Simulation summary

[r2SCAN] GeO₈SiSn₂ (C2, #5) (remark: doubtful: the cell and its end members may not have kept one structure): formation energy referenced to the C2 phases of Ge₃SiO₈ and Sn₃SiO₈ = 92.14 meV per atom